cubic perovskite SrSnO₃; rigid-ion Morse (force field); structural energy difference relative to the I4/mcm form 3.72 meV per atom
cubic InTe [No. 216]; revPBE (remark: doubtful: it includes the strain energy of another functional's geometry); structural energy difference relative to the I4/mcm form 104.4 meV per atom
hexagonal TlSe [No. 194], initial structure: NiAs type; PET-OMAD-S (machine-learned potential); structural energy difference relative to the I4/mcm form 26.87 meV per atom
orthorhombic SrTaNO₂ [No. 25]; PBEsol; structural energy difference relative to the I4/mcm form 23.06 meV per atom